Calculated properties

Compound; Symmetry; Theory; Nv*K* (electrons, HSE06); me* (HSE06, lightest direction) [mₑ]; HSE06 electron effective mass along the heaviest direction [mₑ]; Smallest HSE06 direct gap between the first and second conduction bands near the band edge [eV]; Assured electron complexity factor (HSE06); Assured electron density-of-states effective mass (HSE06) [mₑ]
strontium sulfate (SrSO4); I4_1/a; HSE; 1; 0.46; 0.47; 0.76; 1; 0.45